Calculated properties

## Hf2Ni3Zn (space group P4mm)
r²SCAN results
reflectance (450 nm): 48 %
reflectance (550 nm): 47 %
reflectance (633 nm): 46 %
reflectance (650 nm): 46 %

## Zr$_8$C$_5$N$_3$ (space group R$\bar{3}$m, rhombohedral)
r²SCAN results
elastic constant (C11): 484 GPa
elastic constant (C12): 121 GPa
elastic constant (C13): 128 GPa
elastic constant (C33): 472 GPa
elastic constant (C44): 186 GPa
elastic constant (C14): -8.2 GPa

## Y3Au2In9 (space group Immm)
r²SCAN results
wavelength (dip in reflectance): 520 nm
reflectance (dip in reflectance): 60 %

## BaMn(SO4)2 (space group P321)
r²SCAN+U results
effective density of valence states at 300 K: 1.7e+21 per cm³
distance to the next valence band of its spin: 0.00 eV
distance to the valence top of the other spin: 0.90 eV